crystal; case; theory; remark; result
m-HfO₂ (1̄11) slab in vacuum (P21/c, 2 cation layers); bare; LDA on r2SCAN+rVV10 geometries; not checked against measurements; "specific surface energy (mean of both faces) 1.36 J/m2; energy difference E − E_m (m: bulk monoclinic P21/c phase) 927.7 meV per cation; absolute electrostatic potential energy difference between the vacuum regions on either side of the slab 0.00 eV"
a free-standing (100) film of 6 cation layers cut from polar orthorhombic (Pca21) ZrO2; polar axis c, with 1 × (O replaced by NH) on each face per 26 Å² cell; LDA on r2SCAN+rVV10 geometries; not checked against measurements; "specific surface energy (mean of both faces, relative to the crystal and free NH3 and H2O at 0 K) 2.37 J/m2; energy measured from bulk monoclinic (P21/c) and reservoirs of free NH₃ and H₂O at 0 K 673.8 meV per cation; total energy of the corresponding bulk phase relative to the bulk m-phase (P21/c) 40.1 meV per cation; total-energy change per substitution of NH for O on the bare film, with uptake of NH₃ and release of H₂O (negative when energetically favoured) 1.012 eV"